First-principles data

- GaPd$_6$Zr [P4/mmm], neutral antisite palladium on the gallium sublattice, 32-site supercell, all Δμ = 0 relative to the elemental phases: DFT (PBEsol) defect formation energy 2.30 eV
- BiAg$_2$SrF$_8$ [P$\bar{1}$], neutral missing fluorine atom (next to 1 Ag), 36-site supercell, all Δμ = 0 relative to the elemental phases: DFT (PBEsol) defect formation energy 1.80 eV
- MnAgLi$_2$Cl$_6$ [P1], neutral antisite manganese on the lithium sublattice (site 2 of 2), 30-site supercell, all Δμ = 0 relative to the elemental phases: r²SCAN+rVV10 (remark: doubtful: it includes the strain energy of another functional's geometry) defect formation energy -0.02 eV
- AlIn$_7$P$_6$As$_2$ [R3m], neutral missing indium atom (site 6 of 7), 48-site supercell, all Δμ = 0 relative to the elemental phases: r²SCAN+rVV10 (remark: doubtful: it includes the strain energy of another functional's geometry) defect formation energy 3.59 eV
- Sn$_3$Ge$_8$Si [Pmm2], neutral missing tin atom (next to 2 Si and 2 Sn), 24-site supercell, all Δμ = 0 relative to the elemental phases: r2SCAN meta-GGA defect formation energy 1.83 eV
- AuAlS2 [P2/c], neutral Al-on-Au antisite, 32-atom cell, from the pure elements: TM (remark: doubtful: it includes the strain energy of another functional's geometry) defect formation energy 0.47 eV
- Ga$_3$InP$_2$Sb$_2$ [R3m], neutral missing antimony atom (next to 1 Ga and 3 In), 32-site supercell, all Δμ = 0 relative to the elemental phases: DFT (PBEsol) (remark: doubtful) defect formation energy 0.78 eV
- Al$_3$Ga$_2$In$_2$As$_7$ [Cm], neutral missing arsenic atom (site 2 of 7), 56-site supercell, all Δμ = 0 relative to the elemental phases: PET-OMat-S (machine-learned potential) defect formation energy 1.80 eV